Computed values

compound; symmetry; functional; formation enthalpy [eV/atom]
V2Ga; I4/mmm; HSE06; -0.3
TiNbGe; Ima2; GGA-PBEsol; -0.6